Q³ α-cristobalite SiO<sub>2</sub>(101) surface (4.9 SiOH nm⁻²), band of the O-H stretch of weakly hydrogen-bonded OH bonded to Hf and Si (one mode per cell) at the reacting site after the step Hf-O-H* + AlMe3 → Hf-O-AlMe2* + CH4 (earlier: HfCl4 binds at O-H and loses Cl as HCl, then H2O replaces the grafted group's Cl with OH, releasing HCl (three times)), simulation cell of 1.6 nm² | rev-vdW-DF2 (remark: such values missed their lab check in r2SCAN+rVV10; the product may have lower forms) | harmonic wavenumber 3520 cm-1